{"formula": "clean C54-TiSi2(001)", "case": "surface Ti atom (bonded to 8 Si, and to O of the adsorbate; level with the adsorbate-free surface's top heavy atom; one of 2 alike) beside intact adsorbed acetylacetone (enol), 0.64 nm⁻² coverage", "xc": "RPBE ΔSCF on r²SCAN+rVV10 geometries", "remark": "its lab check passed, but had no case like this; the thin slab distorts; the surface is metastable, as it has a lower form; its calibration, in a metal, may not carry over", "binding energy E_b of the titanium 2p3/2 level with respect to the Fermi energy after calibration to one experimental line [eV]": 454.04}
{"formula": "β-trisilicon tetranitride", "case": "V_N-Ge_Si, N site surrounded by 3 Si atoms averaging 1.74 Å away, m_tot(q = +1) = 0 μB, m_tot(q = 0) = 1 μB, q = 0 not in its ground-state configuration", "xc": "DD-r²SCAN", "(+/0) defect level above the top of the valence band [eV]": 3.97, "(+/0) defect level below the bottom of the conduction band [eV]": 2.98}
{"formula": "gas-phase dissociative electron attachment e⁻ + InMeCl → InMe + Cl⁻", "xc": "PBE0-D3(BJ)//ωB97X-D3(BJ)", "remark": "not checked against measurements", "thermodynamic threshold (T = 0 K) [eV]": -0.68}
{"formula": "Si(100)-(2×1):H with one H on each dimer atom", "case": "etch step H2O2(g) → H2O (near the surface, with no covalent bond to it) + O (on the site's own Ge and its neighbour Si), with the surface's Ge-Si (the named bond) parted (the first reaction of H2O2 near the Ge-Si dimer bond of (*Si)2(*SiH)GeH; Ge in place of the reacting Si atom), lateral cell area of 1.18 nm²", "xc": "r²SCAN+rVV10", "remark": "not checked against measurements", "reactant adsorption energy before reaction (negative means binding) [eV]": -0.24, "product energy with respect to the separated reactants [eV]": -4.69}
{"formula": "monoclinic (P21/c) ZrO2 with Sc on 6.25% of the cation sites and V on 6.25% of the cation sites", "case": "stress-free, one quasi-random Zr28Sc2V2O64 cell", "xc": "LDA", "remark": "not checked against measurements", "⟨ε_∞⟩": 5.64}
{"formula": "a free-standing (001) film of 5 cation layers cut from antipolar orthorhombic (Pbca) HfO2", "case": "indexed on a 10.0 × 5.2 × 5.0 Å cell, bare", "xc": "r²SCAN+rVV10", "remark": "not checked against measurements", "mean d(M–O_2c) at the surface [Å]": 1.97, "average q_Bader of surface O bound to 2 cations [e]": -1.22, "mean d(M–O_3c) at the surface [Å]": 2.11, "average q_Bader of surface O bound to 3 cations [e]": -1.30, "mean d(M–O_4c) at the surface [Å]": 2.18, "average q_Bader of surface O bound to 4 cations [e]": -1.33}
{"formula": "Al(CH3)I2(ads) → Al(CH3)I(ads) + I(ads) on the Mo(110) surface", "xc": "optB88-vdW//rev-vdW-DF2", "remark": "this method puts whole depositions too far uphill; a bond is so stretched that an adsorbate may be little more than its pieces; a pose with a barely broken bond is lower; an adsorbate has partly split", "energy of reaction with all species adsorbed separately [eV]": -0.19}
{"formula": "tetragonal La2Ni2In", "sg": "P4/mbm", "case": "r²SCAN geometry", "xc": "HSE06 + Boltzmann transport with a constant relaxation time", "remark": "the same calculation in r2SCAN missed its lab check on Hall coefficients for a constant mean free path; the mean Hall coefficient's sign depends on the scattering that is assumed", "low-field Hall coefficient R_0 for H ∥ a at T = 295 K [×10⁻¹⁰ m³/C]": 1.06, "normal Hall coefficient at 295 K in a weak magnetic field parallel to c (negative for n-type conduction) [×10⁻¹⁰ m³/C]": -0.103, "direction-averaged ordinary low-field Hall coefficient R_H at 295 K (negative for electrons) [×10⁻¹⁰ m³/C]": 0.670}
{"formula": "Ba2ZrO4 (Ruddlesden-Popper)", "case": "(001)-oriented film under +2% biaxial strain, space group P42/ncm, axes of the ideal Ruddlesden-Popper cell with a ≤ b", "xc": "LDA", "remark": "the same calculation in PBEsol on the r2SCAN+rVV10 structure missed its lab check", "high-frequency dielectric constant along a": 4.48, "ε^∞_bb": 4.48, "high-frequency relative permittivity parallel to the c axis": 4.63}
{"formula": "gas-phase dissociation Sb(NMe2)3 → Sb(NMe2)2 + NMe2", "xc": "ωB97M-V//ωB97X-D3(BJ)", "remark": "not checked against measurements", "bond dissociation energy at 0 K [eV]": 2.33}
{"formula": "gas-phase dissociation SiMeF → SiMe + F", "xc": "B2GP-PLYP-D3(BJ)//ωB97X-D3(BJ)", "remark": "not checked against measurements", "bond dissociation energy at 0 K [eV]": 6.26}
{"formula": "clean W(110)", "case": "reaction [CH3S]* + MoCl5 → Cl* + [CH3S]MoCl4 at a full inhibitor layer of methanethiol (bound by MeSH → CH3S* + ½ H2; 8.1 per nm²), less one molecule per cell,, in-plane cell area 1.48 nm², pressure of the gas 10 Pa", "xc": "transition-state theory on r²SCAN+rVV10", "remark": "not checked against measurements; each molecule is taken to wait as the bound ion; from a constrained structure, not a true saddle; the products lie above the transition state; the reference layer relaxed to a lower form; with estimated vibrations", "log10 γ (γ = reaction probability per collision) at 400 °C": 0.0}
{"formula": "clean Ru(0001)", "case": "C atom (bonded to 3 H and Al, and to Ru of the surface; C-Al 2.01 Å, C-surface Ru 2.54 Å; one of 2 alike) of intact adsorbed AlMe3, 0.99 nm⁻² coverage", "xc": "r²SCAN on r²SCAN+rVV10 geometries", "remark": "at best metastable, as a reacted form is lower", "C Bader charge (ground state) [e]": -0.70, "Bader atomic charge q(C) in the core-hole final state, hole charge counted [e]": -1.36, "adsorbate's uptake of Bader electrons in response to core ionisation (overstates the charge transfer)": 0.52}
{"formula": "P21/c ZrO2 with 6.25% of the cations replaced by Si", "case": "coherent with the (001) plane of the polar phase at 0% biaxial strain, in its own most stable orientation, one SQS supercell (Zr30Si2O64)", "xc": "r²SCAN+rVV10", "remark": "not checked against measurements", "average clamped static dielectric constant": 19.3, "static ε_zz at fixed strain, z along the film normal, the long axis along z and the twofold axis normal to z": 17.1, "⟨ε_∞⟩": 4.74, "minimum principal value of the static relative permittivity tensor at fixed strain": 16.7, "middle principal static relative permittivity at fixed strain": 18.6, "largest principal static dielectric constant at fixed strain": 22.5}
{"formula": "hexagonal Y5Ge3C", "sg": "P63/mcm", "case": "r²SCAN geometry", "xc": "r²SCAN+SOC + Boltzmann transport with a constant relaxation time", "remark": "the same calculation in r2SCAN missed its lab check on Hall coefficients for a constant mean free path; so anisotropic that a polycrystal's value can lie far from the mean", "low-field Hall coefficient R_0 for H ∥ a at T = 295 K [×10⁻¹⁰ m³/C]": 7.55, "normal Hall coefficient at 295 K in a weak magnetic field parallel to c (negative for n-type conduction) [×10⁻¹⁰ m³/C]": -54.9, "direction-averaged ordinary low-field Hall coefficient R_H at 295 K (negative for electrons) [×10⁻¹⁰ m³/C]": -13.3}
{"formula": "isolated neutral P–Ga diatomic system", "case": "lowest state found, classical two-body scattering using the repulsive portion of V(R), COM collision energy", "xc": "scalar-relativistic r²SCAN", "remark": "not checked against measurements", "σ_m at 100 eV [Å²]": 3.09, "σ_m at 300 eV [Å²]": 1.82, "σ_m at 1000 eV [Å²]": 0.951, "σ_m at 3000 eV [Å²]": 0.445}